| compound | symmetry | theory | result |
|---|---|---|---|
| Sc₈Ru₂Ag | Imm2, #44 | r²SCAN | heat of formation -0.3 eV atom⁻¹ |
| BaSnGe₃O₉ | P6̄c2, #188 | r²SCAN | CBM effective mass 0.40 m0 |